Simulation summary

formula  case  functional  remark  bulk-to-segregation-site energy difference for the solute, substitutional in bulk NiSi$_{2}$ as reference (negative = exothermic segregation) [eV]
S_Ni substitutional defect at the Σ11 (113) symmetric [1$\bar{1}$0]-tilt grain boundary in fluorite NiSi$_{2}$  X_Ni substitutional at the GB, distance to GB plane 0.7 Å, one X atom per 0.72 nm²  DFT-r2SCAN  not checked against measurements; the solute relaxes over 1 Å off that site  -1.98